Simulation summary

PET-OMat-S (machine-learned potential) gives orthorhombic VMoIrRh in Pmmm, no. 47 (remark: without LO-TO splitting) a maximum zone-center phonon frequency (no LO-TO splitting) of 225 cm-1.